DFT results

An O atom (bonded to 1 In and 2 Ga; 3.31 Å from the defect) at an O vacancy holding one H (charge -1; as H on metal; the missing O was bonded to 3 In and 1 Ga; nearest metals Ga at 2.0 Å, Ga at 2.2 Å, In at 2.3 Å, In at 2.3 Å and In at 2.9 Å) in amorphous InGaZnO4 was studied in DFT-r2SCAN (remark: not checked against measurements; a learned potential made the glass; metals trap two of the electrons, and in HSE06 such forms are almost never as stable as charge +1; includes a lasting rearrangement of the glass; without the cell's charged background, about 0.2 eV higher per unit of positive charge; with the core hole its sign may differ), where its initial-state O 1s core-level binding energy shift relative to the O average in the defect-free film equals -0.04 eV and its O 1s BE shift (initial state only, same atom, defective minus pristine) equals -0.18 eV.
antipolar orthorhombic (Pbca) ZrO2 doped with 6.25 cat.% Si (-3% biaxial strain relative to the polar phase's (001) plane, lowest-energy orientation for this phase, one Zr30Si2O64 SQS cell) was studied in r2SCAN+rVV10 (remark: not checked against measurements), where its smallest of the three pseudocubic lattice parameters equals 4.897 Å, its intermediate pseudocubic lattice parameter equals 5.147 Å and its long-axis lattice parameter of the pseudocubic cell equals 5.245 Å.
Within PBEsol + Landauer transport, the Cu-decorated Σ7(321)/[-111] STGB in bcc-Mo (substituted for Mo, areal solute concentration 5.38 atoms/nm²) (remark: the same calculation in r2SCAN missed its lab check on pure metals' clean boundaries; may not be converged) is found to have a RA_doped − RA_clean of 0.232 fΩ m², an ASR (area-specific resistance) of 0.970 fΩ m², a R̄ of 54.5 % and an area-normalized Landauer conductance of 0.5614 ×10¹⁵ S/m².
dissociative electron attachment to gas-phase C2N2 yielding CN⁻ + CN (parent molecule: cyanogen) was studied in CCSD(T)//ωB97X-D3(BJ) (remark: not checked against measurements), where its thermodynamic threshold (T = 0 K) equals 1.98 eV.
the gas-phase reaction V(NHMe)4 → V(NHMe)3 + NHMe was studied in ωB97M-V//PBE0-D3(BJ) (remark: not checked against measurements; unsure, as CCSD(T) disagrees), where its BDE at 298 K equals 297.0 kJ/mol, its ΔG (298 K, 1 bar) equals 236 kJ/mol, its ΔG (500 K, 1 bar) equals 195 kJ/mol and its ΔG (700 K, 1 bar) equals 155 kJ/mol.
Within PBE0-D3(BJ) on r2SCAN+rVV10 geometries, one Ar atom in normal-density amorphous SiO2 generated by bond switching (bottleneck of one cell, ring = 7 Si + 7 O, d(bottleneck center–nearest atom) = 2.22 Å in the unperturbed host, guest–host d_min = 2.62 Å for Ar···O) (remark: the same calculation in r2SCAN+rVV10 missed its lab check on average over such films; the glass is a bond-switching model) is found to have an activation energy of permeability (peak of the lowest-barrier path across the glass, gas-phase reference) of 1.40 eV and an overall diffusion barrier along the optimal minimum-energy path (MEP) through the glass, referenced to the lowest-energy site of 1.65 eV.
gaseous SiF3(OSiH3) (name: trifluoro(siloxy)silane) was studied in binary-encounter-Bethe (BEB) theory on Hartree-Fock orbitals with an ωB97M-V threshold (remark: not checked against measurements), where its total cross section for ionization by electron impact at 200 eV equals 8.28 Å², its total cross section for ionization by electron impact at 500 eV equals 5.25 Å² and its total cross section for ionization by electron impact at 1000 eV equals 3.29 Å².
ZrO2 in the polar orthorhombic Pca2_1 structure with Y replacing 6.25% and Ga replacing 6.25% of the cations, charge-balanced by vacancies on 3.12% of the O sites (zero external stress, one Zr28Y2Ga2O62 SQS supercell, one domain, index 1 for the long axis and 3 for the polar axis, pointing along P relative to fluorite) was studied in DFT-PBEsol (remark: not checked against measurements), where its elastic constant C11 equals 306 GPa, its elastic constant C22 equals 371 GPa, its elastic constant C33 equals 364 GPa, its elastic constant C23 equals 129 GPa, its elastic constant C13 equals 114 GPa and its elastic constant C12 equals 134 GPa.
Within r2SCAN+rVV10//rev-vdW-DF2, adsorbed SiClI3 on Si-terminated C54-TiSi2(111) (remark: the same calculation in rev-vdW-DF2 missed its lab check on binding energies) is found to have a harmonic free energy of adsorption at 10 Pa and 200 °C of 0.67 eV, a harmonic free energy of adsorption at 10 Pa and 300 °C of 0.93 eV and a harmonic free energy of adsorption at 10 Pa and 400 °C of 1.20 eV.
Within optB86b-vdW, a HfS2 bilayer with antiparallel layers shifting laterally from AbC AcB to AbC BaC stacking order (biaxially strained by +4%, stacking written from the bottom layer up, anion sites capitalized) (remark: not checked against measurements; sensitive to the choice of valence shells) is found to have an E_b of 19.28 meV/Å^2, a sliding energy barrier of 13.05 meV per unit cell, a sliding energy barrier per unit area of 1.067 meV/Å^2 and an ideal interlayer shear strength of 247 MPa.
Within r2SCAN-D4/SMD//B3LYP-D4, the aqueous cleavage of the Ge-Si bond of Ge(OSiH3)3-SiH3 (a cluster model of SiGe under its native oxide) by F⁻ (associative pathway, 3 additional explicit waters, etchant concentration 1 mol/L) (remark: this method missed its lab check; the change with temperature is unreliable; B3LYP-D4 and ωB97M-V disagree, so the saddle may be misplaced; ωB97M-V's barriers for Ge and SiGe are far above those from measured etch rates) is found to have a log10 k (Eyring, per bond, k in s⁻¹, 80 °C, 1 M etchant) of -10.6.
Within ωB97X-D3(BJ), gaseous TiCpCl3 (name: trichloro(cyclopentadienyl)titanium) is found to have a shortest central atom–ligand distance d(Ti–C) of 2.321 Å, a maximum Ti–C distance (central atom to ligand) of 2.335 Å, a Ti–Cl distance (center to ligand) of 2.208 Å, a minimum bond angle θ(Cl–Ti–Cl) of 103 °, a largest ∠Cl–Ti–Cl of 104 ° and a θ_min(Cl–Ti–Cp) of 114 °.
Within r2SCAN+rVV10//rev-vdW-DF2, CFC(O)O* → CC(O)O* + F* on Ir(111) (remark: not checked against measurements) is found to have a surface reaction energy ΔE, each adsorbate in its own cell of -0.07 eV.
Within rev-vdW-DF2 on r2SCAN+rVV10 geometries, Hf (single atom) / free-standing pristine 1L 1T-TiS2 (remark: not checked against measurements; a trap on the path costs more to leave) is found to have a permeation barrier across the sheet, referenced to the landing site of 1.39 eV.
Within transition-state theory on r2SCAN+rVV10, the reaction [C2H3O2]* + Ru(tmm)(CO)3 → [C2H3O2]Ru(tmm)(CO)2* + CO (Ru(tmm)(CO)3 = tricarbonyl(trimethylenemethane)ruthenium) at a full inhibitor layer of acetic acid (bound by AcOH + OH* → C2H3O2* + H2O; 6.7 per nm²), less one molecule per cell, on amorphous HfO2 surface with an OH density of 6.7 nm⁻² (1.19 nm² supercell, gas pressure 10 Pa) (remark: not checked against measurements; one patch of a glass that a learned potential made; with estimated vibrations) is found to have a k_B T² d ln k_des/dT for the gaseous product at 250 °C of 0.15 eV, a log10 of the frequency factor for desorption of the gaseous product in s⁻¹ at 250 °C of 13.9 and a log10(k_des/s⁻¹) of the gaseous product at 250 °C of 12.4.
The reaction MoOCl4 → MoOCl3* + Cl* on clean Co(0001) (0.84 nm² supercell, gas pressure 10 Pa) was studied in transition-state theory on optB88-vdW//r2SCAN+rVV10 (remark: r2SCAN+rVV10 missed its lab check on sticking probabilities; a lower path may exist; its electronic state is in doubt; with estimated vibrations), where its lg(k_rev/s⁻¹), T = 250 °C equals 6.6.
Within CCSD(T)//ωB97X-D3(BJ), the unimolecular decomposition of SiBrI3(g) to SiBrI2(g) and I(g) (remark: not checked against measurements) is found to have a D_0 of 2.79 eV.
The reaction O-H* + MoO2Cl2 → O-MoO2Cl* + HCl at a full inhibitor layer of 1,2-ethanedithiol (bound by ethanedithiol + OH* → C2H5S2* + H2O; 2.7 per nm²) on amorphous Al2O3 surface with an OH density of 7.2 nm⁻² (1.11 nm² supercell, gas pressure 10 Pa) was studied in transition-state theory on ωB97M-V//r2SCAN+rVV10 (remark: not checked against measurements; one patch of a glass that a learned potential made; the slab has a lower form; with estimated vibrations), where its log10 of the forward rate constant from the adsorbed state (s⁻¹) at 400 °C equals -0.9.
An O atom (bonded to 3 In; 3.21 Å from the defect) at an O vacancy (charge +2; the missing O was bonded to 4 In; nearest metals In at 2.2 Å, In at 2.5 Å, In at 2.9 Å, In at 3.0 Å and In at 3.6 Å) in am-In2O3 was studied in LAK on r2SCAN geometries (remark: such values missed their lab check; a learned potential made the glass; the sign means little, as η is near 1), where its C_Q (e²qQ/h) of ¹⁷O equals 4.67 MHz.
W on Zr's site in Pb2ZrTiO6 (R3m) (with the pure elements as reservoirs) was studied in DFT-HSE06 (remark: a hybrid suits this metal reservoir poorly; not checked against measurements), where its midgap formation energy equals 3.35 eV, its favored charge state for the Fermi level at the gap center equals 2 e, its charge-state +2 formation energy (E_F at the VB maximum) equals -0.58 eV, its charge-state +1 formation energy (E_F at the VB maximum) equals 2.42 eV and its charge-state 0 formation energy (E_F at the VB maximum) equals 5.69 eV.
The reaction O-H* + HfCl4 → O-HfCl3* + HCl at a full inhibitor layer of butanethiol (bound by BuSH + OH* → C4H9S* + H2O; 3.0 per nm²), less one molecule per cell, on hydroxylated monoclinic ZrO2(-111), with 4.5 bridging OH per nm² (1.33 nm² cell, gas at 10 Pa) was studied in transition-state theory on ωB97M-V//r2SCAN+rVV10 (remark: not checked against measurements; from a constrained structure, not a true saddle; the products lie above the transition state; with estimated vibrations), where its log₁₀ of the net reaction rate per surface site (s⁻¹) at 150 °C, side reactions ignored equals -0.5, its log₁₀ of the net reaction rate per surface site (s⁻¹) at 250 °C, side reactions ignored equals 2.6 and its log₁₀ of the net reaction rate per surface site (s⁻¹) at 350 °C, side reactions ignored equals 4.0.
Within rev-vdW-DF2, P substituting for S in freestanding pentagonal-structured monolayer PdS2 is found to have a favoured charge state q for E_F in the middle of the gap of 0.00 e.
Within harmonic transition-state theory on optB88-vdW//rev-vdW-DF2, the reaction MoF6* + SiH3* → MoF5* + SiH3F* on Si-terminated hexagonal MoSi2(10-11) (remark: the same calculation in rev-vdW-DF2 missed its lab check on barriers; the surface itself rearranges; only an estimate, as no saddle converged; further bonds break past the saddle) is found to have a base-10 logarithm of the per-site forward rate constant in s⁻¹ at 200 °C and unit coverages of -7.5, a base-10 logarithm of the per-site forward rate constant in s⁻¹ at 300 °C and unit coverages of -4.1, a base-10 logarithm of the per-site forward rate constant in s⁻¹ at 400 °C and unit coverages of -1.6 and a log10(k_rev/s⁻¹) at 300 °C, per site at unit coverages of -6.0.
LaAuSb2 (P4/nmm) (r2SCAN structure) was studied in r2SCAN + Boltzmann transport with a constant mean free path (remark: not checked against measurements; without dispersion, so weakly bound layers or chains may lie too far apart), where its orbital MR (B ⊥ I, Bλ = 100 T nm, three-axis average) equals 1.8 %, its orbital MR (B ⊥ I, Bλ = 1000 T nm, three-axis average) equals 66 %, its orbital Δρ/ρ (B ∥ I, three-axis average, Bℓ = 100 T nm) equals 0.87 % and its orbital Δρ/ρ (B ∥ I, three-axis average, Bℓ = 1000 T nm) equals 12 %.